At the DFT (PBE) level, LiNbO3-type LiO₃Os [R3c] shows a density of 8.13 g/cm³, an energy above competing phases of -49 meV/atom, a cohesive energy of 5.23 eV/atom and a states at Fermi level of 0.09 per eV per atom.